Relaxed structures from a DFT study of these cases:
- a 2-atom Zn cluster on bare wurtzite ZnO(10-10)
- a single Zn adatom on bare wurtzite ZnO(10-10)
- a 3-atom Zn cluster on bare wurtzite ZnO(10-10)
- a 4-atom Zn cluster on bare wurtzite ZnO(10-10)
- a 5-atom Zn cluster on bare wurtzite ZnO(10-10)
- a 6-atom Zn cluster on bare wurtzite ZnO(10-10)

They can include metastable forms and reference structures, such as a clean host or a free molecule. Learned potentials proposed many of the starting structures, and made any amorphous part.

A slab (O64Zn68), relaxed in rev-vdW-DF2 with the first 64 atoms held:
132
Lattice="12.9027 0 0 0 10.3924 0 0 0 27.8" pbc="T T F"
O 1.607 1.972 2
O 4.833 1.972 2
O 8.059 1.972 2
O 11.284 1.972 2
O 1.607 7.168 2
O 4.833 7.168 2
O 8.059 7.168 2
O 11.284 7.168 2
Zn 1.607 0.163 2.344
Zn 4.833 0.163 2.344
Zn 8.059 0.163 2.344
Zn 11.284 0.163 2.344
Zn 1.607 5.359 2.344
Zn 4.833 5.359 2.344
Zn 8.059 5.359 2.344
Zn 11.284 5.359 2.344
Zn 3.22 2.578 2.815
Zn 6.446 2.578 2.815
Zn 9.671 2.578 2.815
Zn 12.897 2.578 2.815
Zn 3.22 7.774 2.815
Zn 6.446 7.774 2.815
Zn 9.671 7.774 2.815
Zn 12.897 7.774 2.815
O 3.22 4.541 2.964
O 6.446 4.541 2.964
O 9.671 4.541 2.964
O 12.897 4.541 2.964
O 3.22 9.737 2.964
O 6.446 9.737 2.964
O 9.671 9.737 2.964
O 12.897 9.737 2.964
O 3.22 1.941 4.765
O 6.446 1.941 4.765
O 9.671 1.941 4.765
O 12.897 1.941 4.765
O 3.22 7.137 4.765
O 6.446 7.137 4.765
O 9.671 7.137 4.765
O 12.897 7.137 4.765
Zn 3.22 5.179 4.878
Zn 6.446 5.179 4.878
Zn 9.671 5.179 4.878
Zn 12.897 5.179 4.878
Zn 3.22 10.376 4.878
Zn 6.446 10.376 4.878
Zn 9.671 10.376 4.878
Zn 12.897 10.376 4.878
Zn 1.607 2.556 5.675
Zn 4.833 2.556 5.675
Zn 8.059 2.556 5.675
Zn 11.284 2.556 5.675
Zn 1.607 7.752 5.675
Zn 4.833 7.752 5.675
Zn 8.059 7.752 5.675
Zn 11.284 7.752 5.675
O 1.607 4.53 5.758
O 4.833 4.53 5.758
O 8.059 4.53 5.758
O 11.284 4.53 5.758
O 1.607 9.726 5.758
O 4.833 9.726 5.758
O 8.059 9.726 5.758
O 11.284 9.726 5.758
O 1.607 1.937 7.581
O 4.82 1.941 7.6
O 8.072 1.941 7.6
O 11.284 1.937 7.581
Zn 1.645 5.154 7.636
Zn 11.246 5.154 7.636
O 1.616 7.141 7.59
O 4.835 7.123 7.593
O 8.056 7.123 7.593
O 11.275 7.141 7.59
Zn 1.62 10.356 7.649
Zn 11.271 10.356 7.649
Zn 4.832 5.13 7.685
Zn 8.059 5.13 7.685
Zn 4.835 10.348 7.672
Zn 8.056 10.348 7.672
Zn 3.196 2.582 8.536
Zn 6.446 2.554 8.522
Zn 9.696 2.582 8.536
Zn 12.897 2.551 8.537
O 12.897 4.537 8.517
Zn 3.231 7.746 8.522
Zn 9.661 7.746 8.522
Zn 6.446 7.763 8.515
Zn 12.897 7.766 8.477
O 6.446 4.533 8.649
O 3.208 9.727 8.646
O 6.446 9.741 8.649
O 9.683 9.727 8.646
O 12.897 9.739 8.626
O 3.205 4.562 8.675
O 9.686 4.561 8.675
O 12.897 1.99 10.443
Zn 12.897 5.14 10.351
O 12.897 7.138 10.43
Zn 3.251 0 10.546
Zn 9.64 0 10.546
Zn 12.897 0.028 10.476
O 6.446 1.935 10.474
O 3.193 1.97 10.457
O 9.698 1.97 10.457
O 3.214 7.116 10.474
O 6.446 7.129 10.459
O 9.678 7.116 10.474
Zn 6.446 5.149 10.62
Zn 6.446 10.353 10.63
Zn 3.169 5.126 10.65
Zn 9.722 5.126 10.651
Zn 4.826 2.748 11.138
Zn 8.065 2.748 11.138
Zn 1.607 7.897 11.134
Zn 4.835 7.932 11.135
Zn 8.056 7.932 11.135
Zn 11.284 7.896 11.135
Zn 1.614 2.616 11.465
Zn 11.277 2.617 11.464
O 4.81 4.578 11.49
O 8.081 4.578 11.49
O 1.587 9.753 11.544
O 4.807 9.761 11.49
O 8.085 9.761 11.49
O 11.304 9.753 11.544
O 1.474 4.586 11.551
O 11.417 4.586 11.551
Zn 12.898 4.309 13.042
Zn 1.485 0.628 13.11
Zn 11.406 0.624 13.111
Zn 12.895 2.25 14.302

A slab (O64Zn69), relaxed in r2SCAN+rVV10 with the first 64 atoms held:
133
Lattice="12.9027 0 0 0 10.3924 0 0 0 27.8" pbc="T T F"
O 1.607 1.972 2
O 4.833 1.972 2
O 8.059 1.972 2
O 11.284 1.972 2
O 1.607 7.168 2
O 4.833 7.168 2
O 8.059 7.168 2
O 11.284 7.168 2
Zn 1.607 0.163 2.344
Zn 4.833 0.163 2.344
Zn 8.059 0.163 2.344
Zn 11.284 0.163 2.344
Zn 1.607 5.359 2.344
Zn 4.833 5.359 2.344
Zn 8.059 5.359 2.344
Zn 11.284 5.359 2.344
Zn 3.22 2.578 2.815
Zn 6.446 2.578 2.815
Zn 9.671 2.578 2.815
Zn 12.897 2.578 2.815
Zn 3.22 7.774 2.815
Zn 6.446 7.774 2.815
Zn 9.671 7.774 2.815
Zn 12.897 7.774 2.815
O 3.22 4.541 2.964
O 6.446 4.541 2.964
O 9.671 4.541 2.964
O 12.897 4.541 2.964
O 3.22 9.737 2.964
O 6.446 9.737 2.964
O 9.671 9.737 2.964
O 12.897 9.737 2.964
O 3.22 1.941 4.765
O 6.446 1.941 4.765
O 9.671 1.941 4.765
O 12.897 1.941 4.765
O 3.22 7.137 4.765
O 6.446 7.137 4.765
O 9.671 7.137 4.765
O 12.897 7.137 4.765
Zn 3.22 5.179 4.878
Zn 6.446 5.179 4.878
Zn 9.671 5.179 4.878
Zn 12.897 5.179 4.878
Zn 3.22 10.376 4.878
Zn 6.446 10.376 4.878
Zn 9.671 10.376 4.878
Zn 12.897 10.376 4.878
Zn 1.607 2.556 5.675
Zn 4.833 2.556 5.675
Zn 8.059 2.556 5.675
Zn 11.284 2.556 5.675
Zn 1.607 7.752 5.675
Zn 4.833 7.752 5.675
Zn 8.059 7.752 5.675
Zn 11.284 7.752 5.675
O 1.607 4.53 5.758
O 4.833 4.53 5.758
O 8.059 4.53 5.758
O 11.284 4.53 5.758
O 1.607 9.726 5.758
O 4.833 9.726 5.758
O 8.059 9.726 5.758
O 11.284 9.726 5.758
O 1.617 1.941 7.558
O 4.824 1.942 7.558
O 8.049 1.931 7.568
O 11.295 1.931 7.568
Zn 1.588 5.172 7.611
Zn 4.853 5.173 7.611
Zn 8.07 5.172 7.635
Zn 11.272 5.171 7.635
O 1.622 7.139 7.557
O 4.819 7.139 7.556
O 8.04 7.149 7.581
O 11.303 7.149 7.58
Zn 8.058 10.344 7.65
Zn 11.285 10.344 7.649
Zn 1.6 10.368 7.618
Zn 4.84 10.369 7.618
Zn 9.672 2.575 8.442
Zn 0.016 2.575 8.465
Zn 3.22 2.567 8.495
Zn 6.425 2.576 8.464
O 3.22 4.532 8.472
O 6.452 4.54 8.53
O 12.891 4.539 8.529
Zn 0.04 7.768 8.501
Zn 3.22 7.765 8.514
Zn 6.4 7.771 8.5
Zn 9.672 7.769 8.462
O 3.22 9.74 8.523
O 9.671 4.539 8.56
O 0.014 9.74 8.564
O 6.425 9.742 8.565
O 9.671 9.734 8.571
O 3.222 1.866 10.348
Zn 3.22 5.281 10.274
O 0.027 1.901 10.358
O 6.414 1.905 10.358
O 9.671 1.933 10.366
Zn 6.474 5.221 10.423
Zn 12.868 5.216 10.422
O 9.672 7.131 10.389
O 0.052 7.179 10.397
O 3.222 7.244 10.392
O 6.388 7.184 10.396
Zn 3.219 10.225 10.39
Zn 9.672 5.157 10.521
Zn 0.006 10.305 10.475
Zn 6.432 10.308 10.476
Zn 9.671 10.353 10.528
Zn 8.033 2.728 10.962
Zn 11.311 2.724 10.962
Zn 8.036 7.925 11.005
Zn 11.309 7.924 11.005
Zn 1.614 2.627 11.234
Zn 4.829 2.634 11.232
O 1.636 4.518 11.157
O 4.804 4.525 11.16
O 8.032 4.545 11.3
O 11.31 4.542 11.301
O 8.041 9.752 11.337
O 11.3 9.75 11.337
O 1.629 9.69 11.473
O 4.809 9.699 11.479
Zn 1.633 7.687 11.589
Zn 4.809 7.695 11.59
Zn 1.846 0.717 12.811
Zn 4.583 0.73 12.81
Zn 1.897 5.595 12.9
Zn 4.547 5.611 12.902
Zn 3.231 3.144 13.475

A slab (O64Zn69), relaxed in r2SCAN+rVV10 with the first 64 atoms held:
133
Lattice="12.9027 0 0 0 10.3924 0 0 0 27.8" pbc="T T F"
O 1.607 1.972 2
O 4.833 1.972 2
O 8.059 1.972 2
O 11.284 1.972 2
O 1.607 7.168 2
O 4.833 7.168 2
O 8.059 7.168 2
O 11.284 7.168 2
Zn 1.607 0.163 2.344
Zn 4.833 0.163 2.344
Zn 8.059 0.163 2.344
Zn 11.284 0.163 2.344
Zn 1.607 5.359 2.344
Zn 4.833 5.359 2.344
Zn 8.059 5.359 2.344
Zn 11.284 5.359 2.344
Zn 3.22 2.578 2.815
Zn 6.446 2.578 2.815
Zn 9.671 2.578 2.815
Zn 12.897 2.578 2.815
Zn 3.22 7.774 2.815
Zn 6.446 7.774 2.815
Zn 9.671 7.774 2.815
Zn 12.897 7.774 2.815
O 3.22 4.541 2.964
O 6.446 4.541 2.964
O 9.671 4.541 2.964
O 12.897 4.541 2.964
O 3.22 9.737 2.964
O 6.446 9.737 2.964
O 9.671 9.737 2.964
O 12.897 9.737 2.964
O 3.22 1.941 4.765
O 6.446 1.941 4.765
O 9.671 1.941 4.765
O 12.897 1.941 4.765
O 3.22 7.137 4.765
O 6.446 7.137 4.765
O 9.671 7.137 4.765
O 12.897 7.137 4.765
Zn 3.22 5.179 4.878
Zn 6.446 5.179 4.878
Zn 9.671 5.179 4.878
Zn 12.897 5.179 4.878
Zn 3.22 10.376 4.878
Zn 6.446 10.376 4.878
Zn 9.671 10.376 4.878
Zn 12.897 10.376 4.878
Zn 1.607 2.556 5.675
Zn 4.833 2.556 5.675
Zn 8.059 2.556 5.675
Zn 11.284 2.556 5.675
Zn 1.607 7.752 5.675
Zn 4.833 7.752 5.675
Zn 8.059 7.752 5.675
Zn 11.284 7.752 5.675
O 1.607 4.53 5.758
O 4.833 4.53 5.758
O 8.059 4.53 5.758
O 11.284 4.53 5.758
O 1.607 9.726 5.758
O 4.833 9.726 5.758
O 8.059 9.726 5.758
O 11.284 9.726 5.758
O 4.835 1.933 7.539
O 8.061 1.931 7.542
O 1.629 1.936 7.573
O 11.28 1.94 7.57
Zn 1.594 5.158 7.64
Zn 4.808 5.162 7.614
Zn 8.076 5.176 7.613
O 1.629 7.139 7.58
O 4.821 7.13 7.55
O 8.049 7.147 7.57
O 11.285 7.129 7.574
Zn 1.616 10.352 7.649
Zn 4.829 10.364 7.622
Zn 8.062 10.36 7.626
Zn 11.284 10.355 7.647
Zn 11.281 5.146 7.653
Zn 9.647 2.595 8.449
Zn 0.008 2.567 8.454
Zn 3.26 2.565 8.495
Zn 6.442 2.58 8.451
O 3.216 4.536 8.544
O 6.447 4.552 8.492
Zn 0.007 7.776 8.451
Zn 3.252 7.772 8.507
Zn 6.41 7.751 8.47
Zn 9.667 7.756 8.46
O 6.447 9.715 8.547
O 12.891 4.533 8.57
O 9.651 4.562 8.591
O 3.242 9.739 8.578
O 9.657 9.722 8.575
O 12.898 9.738 8.57
O 6.441 1.945 10.281
O 9.67 1.961 10.332
Zn 6.443 5.143 10.342
O 0.015 1.941 10.382
O 3.282 1.938 10.381
Zn 3.201 5.175 10.435
O 0.002 7.136 10.374
O 6.412 7.133 10.361
O 9.645 7.126 10.398
O 3.283 7.154 10.404
Zn 6.406 10.386 10.378
Zn 9.694 0.003 10.461
Zn 9.629 5.136 10.533
Zn 12.89 5.161 10.525
Zn 0.009 10.363 10.533
Zn 3.237 10.361 10.485
Zn 1.662 2.737 10.987
Zn 11.291 2.75 10.977
Zn 1.64 7.923 10.993
Zn 8.015 7.899 11.004
Zn 11.285 7.935 10.985
Zn 8.053 2.506 11.304
O 4.839 4.511 11.293
O 1.621 4.562 11.32
O 11.258 4.566 11.339
O 1.637 9.745 11.336
O 11.267 9.752 11.33
Zn 4.889 2.576 11.43
O 7.976 4.529 11.412
O 8.037 9.747 11.409
Zn 4.852 7.741 11.511
O 4.869 9.684 11.452
Zn 5.062 0.608 12.895
Zn 7.848 0.616 12.949
Zn 5.062 5.725 12.882
Zn 7.14 3.998 13.15
Zn 6.412 2.025 14.324

A slab (O64Zn69), relaxed in r2SCAN+rVV10 with the first 64 atoms held:
133
Lattice="12.9027 0 0 0 10.3924 0 0 0 27.8" pbc="T T F"
O 1.607 1.972 2
O 4.833 1.972 2
O 8.059 1.972 2
O 11.284 1.972 2
O 1.607 7.168 2
O 4.833 7.168 2
O 8.059 7.168 2
O 11.284 7.168 2
Zn 1.607 0.163 2.344
Zn 4.833 0.163 2.344
Zn 8.059 0.163 2.344
Zn 11.284 0.163 2.344
Zn 1.607 5.359 2.344
Zn 4.833 5.359 2.344
Zn 8.059 5.359 2.344
Zn 11.284 5.359 2.344
Zn 3.22 2.578 2.815
Zn 6.446 2.578 2.815
Zn 9.671 2.578 2.815
Zn 12.897 2.578 2.815
Zn 3.22 7.774 2.815
Zn 6.446 7.774 2.815
Zn 9.671 7.774 2.815
Zn 12.897 7.774 2.815
O 3.22 4.541 2.964
O 6.446 4.541 2.964
O 9.671 4.541 2.964
O 12.897 4.541 2.964
O 3.22 9.737 2.964
O 6.446 9.737 2.964
O 9.671 9.737 2.964
O 12.897 9.737 2.964
O 3.22 1.941 4.765
O 6.446 1.941 4.765
O 9.671 1.941 4.765
O 12.897 1.941 4.765
O 3.22 7.137 4.765
O 6.446 7.137 4.765
O 9.671 7.137 4.765
O 12.897 7.137 4.765
Zn 3.22 5.179 4.878
Zn 6.446 5.179 4.878
Zn 9.671 5.179 4.878
Zn 12.897 5.179 4.878
Zn 3.22 10.376 4.878
Zn 6.446 10.376 4.878
Zn 9.671 10.376 4.878
Zn 12.897 10.376 4.878
Zn 1.607 2.556 5.675
Zn 4.833 2.556 5.675
Zn 8.059 2.556 5.675
Zn 11.284 2.556 5.675
Zn 1.607 7.752 5.675
Zn 4.833 7.752 5.675
Zn 8.059 7.752 5.675
Zn 11.284 7.752 5.675
O 1.607 4.53 5.758
O 4.833 4.53 5.758
O 8.059 4.53 5.758
O 11.284 4.53 5.758
O 1.607 9.726 5.758
O 4.833 9.726 5.758
O 8.059 9.726 5.758
O 11.284 9.726 5.758
O 4.819 1.933 7.543
O 4.837 7.13 7.547
O 1.629 1.945 7.573
O 8.053 1.947 7.564
O 11.29 1.939 7.568
Zn 1.605 5.161 7.641
Zn 4.828 5.172 7.616
Zn 8.066 5.173 7.62
Zn 11.281 5.166 7.644
O 1.624 7.136 7.578
O 8.059 7.133 7.551
O 11.259 7.141 7.583
Zn 11.292 10.349 7.644
Zn 1.601 10.359 7.634
Zn 4.81 10.359 7.613
Zn 8.078 10.364 7.621
Zn 0.009 2.583 8.446
Zn 9.669 2.571 8.446
Zn 12.896 7.772 8.445
Zn 3.252 2.578 8.497
Zn 6.412 2.552 8.457
O 6.448 4.518 8.517
Zn 3.259 7.758 8.495
Zn 6.446 7.783 8.466
Zn 9.63 7.788 8.499
O 3.215 9.723 8.53
O 6.44 9.745 8.472
O 9.675 9.749 8.549
O 3.232 4.545 8.552
O 9.658 4.538 8.568
O 12.894 4.545 8.564
O 0 9.734 8.557
O 6.405 1.946 10.341
O 6.441 7.12 10.293
Zn 6.472 10.338 10.346
O 0.008 1.941 10.366
O 3.276 1.95 10.384
O 9.663 1.944 10.372
Zn 6.407 5.165 10.351
O 3.282 7.12 10.398
O 12.897 7.138 10.371
O 9.602 7.163 10.409
Zn 3.201 10.368 10.418
Zn 3.218 5.144 10.456
Zn 9.684 5.206 10.46
Zn 12.901 5.169 10.522
Zn 9.655 10.339 10.5
Zn 0.005 10.357 10.51
Zn 1.645 2.732 10.979
Zn 8.021 2.682 10.981
Zn 11.292 2.753 10.965
Zn 1.642 7.926 10.964
Zn 11.258 7.944 10.966
O 4.837 9.681 11.235
O 1.623 4.552 11.325
O 11.261 4.567 11.32
O 1.632 9.744 11.307
O 8.022 9.748 11.264
O 11.283 9.76 11.306
O 4.844 4.463 11.37
O 8.035 4.542 11.375
Zn 4.886 7.756 11.388
Zn 7.982 7.862 11.363
Zn 4.851 2.519 11.503
Zn 5.081 0.47 12.823
Zn 5.084 5.681 12.908
Zn 7.716 5.781 12.903
Zn 6.397 8.104 13.537
Zn 6.339 6.288 15.076

A slab (O64Zn69), relaxed in r2SCAN+rVV10 with the first 64 atoms held:
133
Lattice="12.9027 0 0 0 10.3924 0 0 0 27.8" pbc="T T F"
O 1.607 1.972 2
O 4.833 1.972 2
O 8.059 1.972 2
O 11.284 1.972 2
O 1.607 7.168 2
O 4.833 7.168 2
O 8.059 7.168 2
O 11.284 7.168 2
Zn 1.607 0.163 2.344
Zn 4.833 0.163 2.344
Zn 8.059 0.163 2.344
Zn 11.284 0.163 2.344
Zn 1.607 5.359 2.344
Zn 4.833 5.359 2.344
Zn 8.059 5.359 2.344
Zn 11.284 5.359 2.344
Zn 3.22 2.578 2.815
Zn 6.446 2.578 2.815
Zn 9.671 2.578 2.815
Zn 12.897 2.578 2.815
Zn 3.22 7.774 2.815
Zn 6.446 7.774 2.815
Zn 9.671 7.774 2.815
Zn 12.897 7.774 2.815
O 3.22 4.541 2.964
O 6.446 4.541 2.964
O 9.671 4.541 2.964
O 12.897 4.541 2.964
O 3.22 9.737 2.964
O 6.446 9.737 2.964
O 9.671 9.737 2.964
O 12.897 9.737 2.964
O 3.22 1.941 4.765
O 6.446 1.941 4.765
O 9.671 1.941 4.765
O 12.897 1.941 4.765
O 3.22 7.137 4.765
O 6.446 7.137 4.765
O 9.671 7.137 4.765
O 12.897 7.137 4.765
Zn 3.22 5.179 4.878
Zn 6.446 5.179 4.878
Zn 9.671 5.179 4.878
Zn 12.897 5.179 4.878
Zn 3.22 10.376 4.878
Zn 6.446 10.376 4.878
Zn 9.671 10.376 4.878
Zn 12.897 10.376 4.878
Zn 1.607 2.556 5.675
Zn 4.833 2.556 5.675
Zn 8.059 2.556 5.675
Zn 11.284 2.556 5.675
Zn 1.607 7.752 5.675
Zn 4.833 7.752 5.675
Zn 8.059 7.752 5.675
Zn 11.284 7.752 5.675
O 1.607 4.53 5.758
O 4.833 4.53 5.758
O 8.059 4.53 5.758
O 11.284 4.53 5.758
O 1.607 9.726 5.758
O 4.833 9.726 5.758
O 8.059 9.726 5.758
O 11.284 9.726 5.758
O 11.262 1.925 7.537
O 1.611 7.132 7.55
O 11.284 7.136 7.548
O 1.602 1.947 7.566
O 4.839 1.934 7.569
O 8.074 1.938 7.569
Zn 1.614 5.171 7.615
Zn 4.84 5.169 7.639
Zn 8.057 5.165 7.641
Zn 11.271 5.176 7.612
O 4.815 7.145 7.587
O 8.085 7.142 7.585
Zn 4.838 10.344 7.646
Zn 1.621 10.368 7.615
Zn 8.062 10.351 7.647
Zn 11.254 10.351 7.618
Zn 12.852 2.55 8.443
Zn 3.222 2.574 8.439
Zn 6.463 2.578 8.451
Zn 9.695 2.578 8.493
O 12.896 4.515 8.505
Zn 3.181 7.784 8.494
Zn 6.454 7.775 8.453
Zn 9.716 7.764 8.521
Zn 12.896 7.772 8.463
O 12.896 9.739 8.492
O 3.211 4.54 8.561
O 6.444 4.544 8.57
O 9.682 4.55 8.558
O 6.447 9.738 8.568
O 9.675 9.731 8.572
O 3.21 9.75 8.569
O 12.832 1.931 10.323
Zn 12.857 5.181 10.326
O 12.9 7.128 10.291
Zn 12.868 10.334 10.342
O 3.218 1.933 10.371
O 6.45 1.943 10.377
O 9.711 1.961 10.371
Zn 3.245 5.216 10.44
O 6.457 7.142 10.381
O 9.755 7.14 10.428
O 3.156 7.177 10.41
Zn 6.454 5.173 10.525
Zn 9.659 5.168 10.456
Zn 3.218 10.339 10.491
Zn 6.452 10.36 10.524
Zn 9.675 10.38 10.479
Zn 1.554 2.65 10.93
Zn 8.09 2.736 10.993
Zn 4.838 2.764 10.971
Zn 4.823 7.936 10.984
Zn 8.108 7.933 10.986
O 1.595 4.505 11.312
O 4.807 4.579 11.327
O 8.075 4.56 11.336
O 1.565 9.769 11.342
O 4.821 9.755 11.332
O 8.077 9.752 11.324
O 11.297 4.49 11.361
Zn 1.544 7.747 11.413
O 11.298 9.722 11.354
Zn 11.267 2.534 11.507
Zn 11.354 7.772 11.464
Zn 11.664 0.619 12.932
Zn 1.295 5.409 13.014
Zn 11.594 5.541 12.956
Zn 0.799 9.676 13.195
Zn 0.054 7.409 13.453

A slab (O64Zn69), relaxed in r2SCAN+rVV10 with the first 64 atoms held:
133
Lattice="12.9027 0 0 0 10.3924 0 0 0 27.8" pbc="T T F"
O 1.607 1.972 2
O 4.833 1.972 2
O 8.059 1.972 2
O 11.284 1.972 2
O 1.607 7.168 2
O 4.833 7.168 2
O 8.059 7.168 2
O 11.284 7.168 2
Zn 1.607 0.163 2.344
Zn 4.833 0.163 2.344
Zn 8.059 0.163 2.344
Zn 11.284 0.163 2.344
Zn 1.607 5.359 2.344
Zn 4.833 5.359 2.344
Zn 8.059 5.359 2.344
Zn 11.284 5.359 2.344
Zn 3.22 2.578 2.815
Zn 6.446 2.578 2.815
Zn 9.671 2.578 2.815
Zn 12.897 2.578 2.815
Zn 3.22 7.774 2.815
Zn 6.446 7.774 2.815
Zn 9.671 7.774 2.815
Zn 12.897 7.774 2.815
O 3.22 4.541 2.964
O 6.446 4.541 2.964
O 9.671 4.541 2.964
O 12.897 4.541 2.964
O 3.22 9.737 2.964
O 6.446 9.737 2.964
O 9.671 9.737 2.964
O 12.897 9.737 2.964
O 3.22 1.941 4.765
O 6.446 1.941 4.765
O 9.671 1.941 4.765
O 12.897 1.941 4.765
O 3.22 7.137 4.765
O 6.446 7.137 4.765
O 9.671 7.137 4.765
O 12.897 7.137 4.765
Zn 3.22 5.179 4.878
Zn 6.446 5.179 4.878
Zn 9.671 5.179 4.878
Zn 12.897 5.179 4.878
Zn 3.22 10.376 4.878
Zn 6.446 10.376 4.878
Zn 9.671 10.376 4.878
Zn 12.897 10.376 4.878
Zn 1.607 2.556 5.675
Zn 4.833 2.556 5.675
Zn 8.059 2.556 5.675
Zn 11.284 2.556 5.675
Zn 1.607 7.752 5.675
Zn 4.833 7.752 5.675
Zn 8.059 7.752 5.675
Zn 11.284 7.752 5.675
O 1.607 4.53 5.758
O 4.833 4.53 5.758
O 8.059 4.53 5.758
O 11.284 4.53 5.758
O 1.607 9.726 5.758
O 4.833 9.726 5.758
O 8.059 9.726 5.758
O 11.284 9.726 5.758
O 4.832 1.939 7.548
O 8.063 1.936 7.549
O 4.811 7.121 7.536
O 1.633 1.946 7.585
O 11.266 1.948 7.586
Zn 11.29 5.149 7.645
Zn 1.611 5.155 7.647
Zn 4.803 5.155 7.618
Zn 8.073 5.171 7.616
O 1.622 7.135 7.567
O 8.054 7.143 7.566
O 11.29 7.131 7.569
Zn 1.605 10.361 7.641
Zn 4.819 10.373 7.612
Zn 8.066 10.367 7.615
Zn 11.291 10.365 7.639
Zn 6.401 7.746 8.441
Zn 9.673 7.77 8.44
Zn 0.003 2.579 8.452
Zn 3.266 2.567 8.521
Zn 6.445 2.574 8.464
Zn 9.632 2.586 8.495
O 6.444 4.541 8.488
Zn 0.011 7.773 8.451
Zn 3.243 7.774 8.49
O 6.444 9.711 8.504
O 3.223 4.534 8.571
O 12.898 4.542 8.567
O 9.662 4.552 8.565
O 3.23 9.746 8.556
O 9.662 9.736 8.561
O 12.895 9.739 8.569
O 6.45 1.928 10.291
Zn 6.415 5.137 10.339
O 6.378 7.126 10.319
Zn 6.407 10.372 10.327
Zn 9.693 0.016 10.442
O 0.008 1.944 10.38
O 3.306 1.943 10.427
O 9.606 1.977 10.411
O 9.672 7.127 10.371
O 12.901 7.138 10.376
O 3.257 7.155 10.366
Zn 9.673 5.14 10.487
Zn 0.001 5.162 10.523
Zn 3.225 5.182 10.48
Zn 0.003 10.368 10.524
Zn 3.207 10.363 10.453
Zn 8.004 7.831 10.934
Zn 1.659 2.736 10.984
Zn 11.274 2.735 10.983
Zn 1.639 7.932 10.992
Zn 11.29 7.962 10.97
O 1.627 4.555 11.323
O 8.018 4.573 11.331
O 11.274 4.553 11.33
O 8.046 9.689 11.311
O 1.625 9.755 11.335
O 11.258 9.775 11.326
Zn 7.995 2.551 11.413
O 4.848 4.524 11.352
O 4.844 9.686 11.359
Zn 4.904 2.575 11.467
Zn 4.811 7.729 11.505
Zn 5.142 0.356 12.946
Zn 5.226 5.824 12.93
Zn 7.731 0.184 13.022
Zn 7.256 4.49 13.187
Zn 6.522 2.213 13.443

A slab (O64Zn69), relaxed in r2SCAN+rVV10 with the first 64 atoms held:
133
Lattice="12.9027 0 0 0 10.3924 0 0 0 27.8" pbc="T T F"
O 1.607 1.972 2
O 4.833 1.972 2
O 8.059 1.972 2
O 11.284 1.972 2
O 1.607 7.168 2
O 4.833 7.168 2
O 8.059 7.168 2
O 11.284 7.168 2
Zn 1.607 0.163 2.344
Zn 4.833 0.163 2.344
Zn 8.059 0.163 2.344
Zn 11.284 0.163 2.344
Zn 1.607 5.359 2.344
Zn 4.833 5.359 2.344
Zn 8.059 5.359 2.344
Zn 11.284 5.359 2.344
Zn 3.22 2.578 2.815
Zn 6.446 2.578 2.815
Zn 9.671 2.578 2.815
Zn 12.897 2.578 2.815
Zn 3.22 7.774 2.815
Zn 6.446 7.774 2.815
Zn 9.671 7.774 2.815
Zn 12.897 7.774 2.815
O 3.22 4.541 2.964
O 6.446 4.541 2.964
O 9.671 4.541 2.964
O 12.897 4.541 2.964
O 3.22 9.737 2.964
O 6.446 9.737 2.964
O 9.671 9.737 2.964
O 12.897 9.737 2.964
O 3.22 1.941 4.765
O 6.446 1.941 4.765
O 9.671 1.941 4.765
O 12.897 1.941 4.765
O 3.22 7.137 4.765
O 6.446 7.137 4.765
O 9.671 7.137 4.765
O 12.897 7.137 4.765
Zn 3.22 5.179 4.878
Zn 6.446 5.179 4.878
Zn 9.671 5.179 4.878
Zn 12.897 5.179 4.878
Zn 3.22 10.376 4.878
Zn 6.446 10.376 4.878
Zn 9.671 10.376 4.878
Zn 12.897 10.376 4.878
Zn 1.607 2.556 5.675
Zn 4.833 2.556 5.675
Zn 8.059 2.556 5.675
Zn 11.284 2.556 5.675
Zn 1.607 7.752 5.675
Zn 4.833 7.752 5.675
Zn 8.059 7.752 5.675
Zn 11.284 7.752 5.675
O 1.607 4.53 5.758
O 4.833 4.53 5.758
O 8.059 4.53 5.758
O 11.284 4.53 5.758
O 1.607 9.726 5.758
O 4.833 9.726 5.758
O 8.059 9.726 5.758
O 11.284 9.726 5.758
O 8.059 1.933 7.545
O 11.288 1.936 7.549
O 8.045 7.129 7.546
O 1.584 1.944 7.582
O 4.851 1.938 7.577
Zn 1.613 5.153 7.646
Zn 4.825 5.163 7.634
Zn 8.032 5.162 7.613
Zn 11.31 5.172 7.617
O 1.612 7.137 7.572
O 4.858 7.143 7.577
O 11.281 7.146 7.565
Zn 1.603 10.361 7.646
Zn 4.833 10.354 7.644
Zn 8.052 10.367 7.617
Zn 11.29 10.368 7.621
Zn 3.221 2.574 8.446
Zn 3.236 7.779 8.448
Zn 6.483 2.564 8.497
Zn 9.671 2.585 8.458
Zn 12.858 2.594 8.495
O 6.439 4.53 8.534
O 9.669 4.548 8.461
Zn 9.64 7.75 8.456
Zn 6.481 7.769 8.51
Zn 12.895 7.767 8.455
O 9.672 9.716 8.523
O 3.224 4.537 8.557
O 12.899 4.557 8.558
O 3.217 9.742 8.567
O 6.46 9.738 8.56
O 12.88 9.736 8.575
O 9.668 1.921 10.283
Zn 9.704 5.154 10.323
O 9.644 7.151 10.341
O 3.22 1.942 10.374
O 6.508 1.918 10.396
O 12.834 1.971 10.405
Zn 6.427 5.176 10.427
O 3.237 7.138 10.37
O 6.51 7.15 10.404
O 12.885 7.148 10.385
Zn 9.625 10.359 10.356
Zn 0.005 0.014 10.465
Zn 12.871 5.149 10.512
Zn 3.228 5.161 10.51
Zn 6.45 10.332 10.464
Zn 3.224 10.366 10.524
Zn 4.872 2.726 10.967
Zn 1.586 2.753 10.97
Zn 1.619 7.948 10.972
Zn 4.873 7.927 10.99
Zn 11.249 7.895 11.005
O 8.073 4.489 11.211
Zn 11.21 2.668 11.347
O 4.855 4.546 11.307
O 1.601 4.571 11.31
O 11.234 4.558 11.281
O 4.849 9.749 11.33
O 1.583 9.764 11.324
Zn 8.117 2.567 11.379
O 8.075 9.649 11.397
O 11.253 9.757 11.401
Zn 8.096 7.691 11.526
Zn 8.422 5.609 12.841
Zn 8.274 0.531 12.883
Zn 10.954 0.661 12.884
Zn 9.646 3.1 13.52
Zn 9.546 1.198 14.984
